Computed values

Formula & Symmetry & Case & Theory & Remark & Theoretical E_gap [eV] & expt. \\
\hline
NaCl-type CsH & - & - & r2SCAN+D4 & - & 2.64 & band gap = 4.4 eV (at zero pressure) \\
CsHoZnTe3 & Cmcm & on the r2SCAN+rVV10 structure & DD-r2SCANH & 4f levels left out & 2.53 & band gap = 2.12 eV (approximate value) \\
B1 MgS & - & - & B3LYP & - & 4.16 & - \\
SeO2 & P42/mbc & - & HSEsol & - & 5.25 & - \\
gaspéite (NiCO3) & - & - & HSEsol & - & 5.25 & - \\
La2Zr2O7 pyrochlore & - & - & B3LYP & - & 6.01 & - \\
Ag7PbP3S12 & P21/c & based on the r2SCAN crystal structure & PBE0 & it relaxed far from the starting structure & 3.34 & Ag7PbP3S12 (monoclinic): band gap = 2.09 eV \\
3C-GaP & - & based on the r2SCAN crystal structure & LC-ωPBE & - & 6.57 & band gap = 2.24 eV (sphalerite, 298 K) \\
rhombohedral BiFeO3 & R3c & - & r2SCAN+D3 & - & 1.90 & - \\
Na6Si3OS8 & P21/c & - & HSE06+D3 & - & 4.86 & Na6Si3OS8 (monoclinic): band gap = 3.57 eV \\
TlPbI3 & Cmcm & - & r2SCAN+rVV10 & - & 2.44 & band gap = 2.3 eV \\
A-type Pr2O3 & P-3m1 & - & r2SCAN+D4 & 4f levels left out & 4.18 & band gap = 3.8 eV (hexagonal) \\
CaCuP2O7 & P21/c & - & r2SCAN & - & 1.57 & - \\
yellow-phase CsSnI3 & Pnma & after r2SCAN+rVV10 structural relaxation & LC-ωPBE & - & 6.89 & - \\
B20 OsSi & - & based on the r2SCAN crystal structure & HISS & - & 1.44 & band gap = 0.34 eV (direct) \\
2H-MoSe2 & P63/mmc & - & BLYP & it relaxed far from the starting structure & 1.23 & band gap = 1.1 eV (n-type) \\
claudetite I (As2O3) & - & after r2SCAN+rVV10 structural relaxation & LC-ωPBE & - & 10.26 & band gap = 4.0 eV (monoclinic) \\
inverse spinel CuFe2O4 & Imma & - & PBE+D3 & D3 may have made this false & 0.00 & - \\
pyrite-type SiAs2 & Pa-3 & - & HSEsol & - & 0.00 & - \\
inverse perovskite LiBaF3 & - & - & HSE06+D3 & - & 8.80 & band gap = 9.8 eV \\
WCl6 & R-3 & - & HSE06 & - & 2.95 & - \\
LiSrAl3N4 & P-1 & based on the r2SCAN crystal structure & QSGW & - & 5.74 & optical gap = 4.7 eV \\
CoP3 & Im-3 & - & PBE+U & - & 0.00 & band gap = 0.43 eV (skutterudite, 298 K) \\
Bi2ZnB2O7 & Pba2 & - & revPBE+D3 & - & 2.59 & Bi2ZnB2O7 (phase not stated): band gap = 3.03 eV \\